First-principles data

r²SCAN+rVV10 gives trigonal YSiTe3 [P-31m] a layer ionisation energy of 5.95 eV, a layer electron affinity of 4.68 eV, a layer thickness between outermost nuclei of 3.87 Å, a layer strain when freed of 0.0 %, a layer spacing in the crystal of 7.29 Å and a shortest contact between layers of 4.18 Å. r²SCAN+rVV10 predicts that monoclinic RbHC4O4Cl6 [C2/c] has a layer spacing in the crystal of 9.66 Å and a shortest contact between layers of 3.48 Å.